First-principles data

When rhombohedral Cr$_{2}$Ti$_{2}$CN$_{3}$ [R$\bar{3}$m, #166] is calculated with r2SCAN meta-GGA (remark: doubtful: it includes the strain energy of another functional's geometry), the formation energy is -1.10 eV/atom.
We ran r2SCAN meta-GGA on the (1 1 0) tetragonal ZnPdNbTi surface [P4mm, #99] (4.0 Å film) and found that its work function is 4.01 eV.
We ran DFT (PBEsol) on monoclinic Hf$_{2}$Se$_{3}$ [P2$_{1}$/m, #11] (remark: without LO-TO splitting) and found that its highest zone-center phonon is 234 cm-1.
When orthorhombic Eu$_{2}$Se$_{3}$S [Imm2, #44] is calculated with DFT (PBEsol), the density of states within about 0.4 eV of the Fermi level is 1.639 states/eV per atom, the spin polarisation near the Fermi level is 87.26 %, the largest spin moment on one atom is 6.280 μB and the energy of mixing from EuSe2 and EuS2 in the Immm structure is 21.65 meV/atom.
When Au substituting for Pd (site 2 of 4) in Pd9Cu2Bi [P4/mmm] (1 in 18) is calculated with SG4, the density of states within about 0.4 eV of the Fermi level is 0.827 states/eV per atom.
We ran HSE06 hybrid DFT on a substitutional Ta impurity at the Nb site (site 1 of 2) in trigonal W$_{2}$Nb$_{2}$Ti$_{3}$N$_{7}$ [P3m1, #156] (16.7% Ta) and found that its density of states within about 0.4 eV of the Fermi level is 0.263 states/eV per atom.
When tetragonal Ga$_{3}$In$_{4}$Sr [P4/mmm, #123] is calculated with r2SCAN meta-GGA, the lattice constant a is 4.953 Å and the lattice constant c is 8.169 Å.
When orthorhombic Hf$_{6}$CN$_{5}$ [Cmmm, #65] is calculated with DFT (PBEsol) (remark: without LO-TO splitting), the highest zone-center phonon is 608 cm-1.
When a (110) thin film of AlIrRuTi (about 11 Å thick, with In for the outermost Al) is calculated with r2SCAN meta-GGA, the work function is 4.41 eV.
When a neutral vacant Mn site in orthorhombic MnMg$_{2}$CaSe$_{4}$ [Fmmm, #69] (32-atom cell) is calculated with DFT (PBEsol), the net spin moment of the cell is 3 μB and the largest spin moment on one atom is 4.245 μB.
We ran PET-MAD-S 1.6 (machine-learned potential) on TaTiNb16 [C2/m] and found that its formation energy is 0.00 eV/atom.
We ran MGGAC on the (1 1 0) tetragonal AuRu$_{2}$Sc$_{3}$ surface [P4/mmm, #123] (9.2 Å film) and found that its density of states within about 0.2 eV of the Fermi level is 0.642 states/eV per atom.
We ran DFT (PBEsol) on a substitutional Zr impurity at the W site (site 2 of 3) in trigonal CrMoW$_{3}$N$_{5}$ [P3m1, #156] (1 in 12) and found that its substitution energy is -3.43 eV.
When orthorhombic TiHfSi [Pnma, #62] is calculated with optB88-vdW (remark: doubtful: it includes the strain energy of another functional's geometry), the formation energy is -0.67 eV/atom.
We ran r2SCAN meta-GGA on monoclinic Sn$_{3}$In$_{3}$Ir$_{4}$ [P2/m, #10] and found that its volume is 19.5 Å³/atom.
When tetragonal InPt$_{2}$Sc$_{2}$ [P4/mbm, #127] is calculated with DFT-LDA (remark: doubtful), the density of states within about 0.2 eV of the Fermi level is 0.579 states/eV per atom.
When orthorhombic AlZnLa [Pnma, #62] is calculated with r2SCAN meta-GGA, the volume is 23.0 Å³/atom.
When cubic Al$_{4}$PtCo$_{3}$ [Im$\bar{3}$m, #229] is calculated with EAM (force field), the highest zone-centre vibration of the computed cell is 341.0 cm⁻¹ and the energy of mixing from CoAl and PtAl in the Pm-3m structure is 5.912 meV/atom.
When a neutral O vacancy (2-fold site) in RbNaTa2O6 [P4/mmm] (30-atom cell) is calculated with HSE06 hybrid DFT, the calculated widest gap near the Fermi level is 2.944 eV and the calculated gap between filled and empty levels is 0.000 eV.
When a neutral vacant Mg site in tetragonal MgCaBa [I4mm, #107] (27-atom cell, from the pure elements) is calculated with r2SCAN meta-GGA, the formation energy is 0.61 eV.
We ran HSE06 hybrid DFT on Pb2MgGeSe2S2 [C2] (remark: doubtful: the cell and its end members may not have kept one structure) and found that its energy of mixing from Pb2MgGeS4 and Pb2MgGeSe4 in the Pmm2 structure is 5.524 meV/atom.
We ran r2SCAN meta-GGA on Cl substituting for Te (next to 1 Cd, 2 Hg and 1 Mg) in MgCd2HgTe4 [Pm] (1 in 16) (remark: doubtful) and found that its substitution energy is -0.33 eV.
When the (0 0 1) tetragonal SnNb$_{2}$ surface [I4/mmm, #139] (13.6 Å film) is calculated with HISS, the density of states within about 0.2 eV of the Fermi level is 0.731 states/eV per atom.
When a neutral Sn vacancy in LaAg4Sn [F-43m] (24-atom cell, from the pure elements) is calculated with r2SCAN meta-GGA, the formation energy is 0.26 eV.